First-principles data

α-cristobalite SiO2(101) with 4.9 Q³ silanols/nm², surface O atom (bonded to Si, and to Mo of the adsorbate; 0.1 Å above the adsorbate-free surface's top heavy atom) beside the adsorbed product of the step O-H* + MoOCl4 → O-MoOCl3* + HCl, surface coverage 0.61 nm⁻²; r2SCAN+rVV10 (remark: the product may have lower forms); bond length O-Si 1.66 Å; bond length O-Mo (to the adsorbate) 1.84 Å